DFT results

Formula, Symmetry, Functional, Lifetime of electrons at 2 eV by G0W0 [fs], Inelastic mean free path of electrons at 2 eV by G0W0 [nm], Inelastic mean free path of electrons at 5 eV by G0W0 [nm]
CaBeP, P63/mmc, G₀W₀@r2SCAN, 3.9, 2.2, 0.7